DFT results

compound  space group  system  method  remark  result
quartz (SiO$_{2}$)  #154  As-H pair (As$_{\mathrm{Si}}$–H$_{\mathrm{i}}$), charge -1, spin 1/2, about C1 symmetry, nucleus: O with 1 Si at 1.60 Å and 1 As at 1.87 Å, 1.87 Å from the atom with the most spin  PBEsol on HSE06 geometries  this charge is never the stable one  isotropic hyperfine parameter a for ¹⁷O 0.93 MHz; A$_{dip}$(¹⁷O) (A∥ = A$_{iso}$ + 2A_dip) -5.91 MHz; eQV_zz/h at the ¹⁷O nucleus -5.97 MHz; ∫(ρ↑ − ρ↓) dV over the atom's Voronoi cell 0.037 electrons
HfZrO4  Pc  Ga on Hf's site, polar orthorhombic phase, Hf and Zr in alternate (001) planes, charge +1, spin 1, about C1 symmetry, nucleus: O with 2 Hf at 2.09 to 2.19 Å, 1 Zr at 2.24 Å and 1 O at 2.26 Å, 5.03 Å from the atom with the most spin  r²SCAN on HSE06 geometries  a lower, rearranged state exists; in a test radical the isotropic part was over 25% off the all-electron value  isotropic hyperfine parameter a for ¹⁷O -36.9 MHz; A$_{dip}$(¹⁷O) (A∥ = A$_{iso}$ + 2A_dip) -29.9 MHz
α-Al2O3  R-3c  C on O's site next to N on O's site, charge +1, spin 1, about C1 symmetry, nucleus: O with 4 Al at 1.84 to 2.00 Å, 2.74 Å from the atom with the most spin  r²SCAN on HSE06 geometries  the ground state is unsure; in a test radical the isotropic part was over 25% off the all-electron value  isotropic hyperfine parameter a for ¹⁷O -9.99 MHz; A$_{dip}$(¹⁷O) (A∥ = A$_{iso}$ + 2A_dip) -3.21 MHz
monoclinic HfO2  P21/c  C on O's site next to a vacancy of O, charge -1, spin 1/2, on the O site with 4 Hf at a mean 2.20 Å and the O site with 3 Hf at a mean 2.08 Å, about C1 symmetry, nucleus: O with 4 Hf at 2.10 to 2.26 Å, 2.1 Å from the atom with the most spin  r²SCAN on HSE06 geometries  in a test radical the isotropic part was over 25% off the all-electron value  isotropic hyperfine parameter a for ¹⁷O -9.04 MHz; A$_{dip}$(¹⁷O) (A∥ = A$_{iso}$ + 2A_dip) -1.78 MHz
Si2N2O  Cmc21  F on O's site next to interstitial H, charge -1, spin 1/2, about Cs symmetry, nucleus: O with 2 Si at 1.63 Å, 3.66 Å from the atom with the most spin  PBEsol on HSE06 geometries  this charge is never the stable one  isotropic hyperfine parameter a for ¹⁷O -3.69 MHz; A$_{dip}$(¹⁷O) (A∥ = A$_{iso}$ + 2A_dip) -1.86 MHz; eQV_zz/h at the ¹⁷O nucleus -4.77 MHz; ∫(ρ↑ − ρ↓) dV over the atom's Voronoi cell 0.011 electrons
monoclinic Ga$_{2}$O$_{3}$  -  Fe-H pair (Fe$_{\mathrm{Ga}}$–H$_{\mathrm{i}}$), charge +1, spin 5/2, on the Ga site with 6 O at a mean 2.00 Å, about Cs symmetry, nucleus: O with 3 Ga at 1.86 to 2.08 Å and 1 Fe at 2.13 Å, 2.13 Å from the atom with the most spin, mean of 2 alike  hybrid DFT (HSE06)  -  isotropic hyperfine parameter a for ¹⁷O -9.40 MHz; A$_{dip}$(¹⁷O) (A∥ = A$_{iso}$ + 2A_dip) -2.55 MHz; eQV_zz/h at the ¹⁷O nucleus -2.65 MHz; η 0.32; ∫(ρ↑ − ρ↓) dV over the atom's Voronoi cell 0.070 electrons; atomic s spin population ρ$_{s}$ (PAW sphere) 0.006 electrons
m-ZrO$_{2}$  -  F-vacancy pair (F$_{\mathrm{O}}$–Va$_{\mathrm{O}}$), charge 0, spin 1/2, on the O site with 4 Zr at a mean 2.21 Å and the O site with 3 Zr at a mean 2.09 Å, about C1 symmetry, nucleus: O with 4 Zr at 2.13 to 2.31 Å, 3.95 Å from the atom with the most spin  r²SCAN on HSE06 geometries  in a test radical the isotropic part was over 25% off the all-electron value  isotropic hyperfine parameter a for ¹⁷O -5.75 MHz; A$_{dip}$(¹⁷O) (A∥ = A$_{iso}$ + 2A_dip) -3.17 MHz
InGaZnO$_{4}$  #10  gallium–oxygen divacancy (Va$_{\mathrm{Ga}}$–Va$_{\mathrm{O}}$), Ga and Zn ordered in rows, charge 0, spin 1/2, on the O site with 2 Ga and 2 Zn at a mean 1.99 Å, about C1 symmetry, nucleus: O with 1 Ga at 1.88 Å and 1 Zn at 1.99 Å, with the most spin  hybrid DFT (HSE06)  -  isotropic hyperfine parameter a for ¹⁷O -46.6 MHz; A$_{dip}$(¹⁷O) (A∥ = A$_{iso}$ + 2A_dip) -124 MHz; eQV_zz/h at the ¹⁷O nucleus -13.5 MHz; η 0.45; ∫(ρ↑ − ρ↓) dV over the atom's Voronoi cell 0.823 electrons; atomic s spin population ρ$_{s}$ (PAW sphere) 0.012 electrons